Computed values

LDA predicts that a Na4GaI5(100) slab [C2/m] (19.7 Å film) has an EA of 2.56 eV.
DD-r2SCANH predicts that Cd3Zn3S4Se2 [P-4m2] has a calculated widest gap in the density of states around EF of 2.638 eV and a calculated E_LUMO − E_HOMO of 2.638 eV.